Computed values

We ran DFT-PBEsol on In3GaN3As in Cm and found that its mean separation ⟨d⟩ between indium and its 2 closest neighbors is 2.176 Å and its mean separation ⟨d⟩ between gallium and its 2 closest neighbors is 2.039 Å.